First-principles data

Sc<sub>2</sub>TaCo<sub>9</sub> (R-3m, rhombohedral) | DFT-r2SCAN | average Sc Bader charge 1.50 e | average Ta Bader charge 1.18 e | average Co Bader charge -0.46 e